r2SCAN meta-GGA gives Ir diffusing by the vacancy mechanism in Ta₂C (tantalum hemicarbide) (P3̄m1, no. 164) (on Ta's site, paired with a vacancy of Ta) a Bader charge of Ir (in the lowest state) of -1.07 e, a magnetic moment of Ir (in the lowest state) of 0 μB, a relaxation volume (in the lowest state) of -8.3 Å³ and a shortest Ir-C distance (in the lowest state) of 2.14 Å.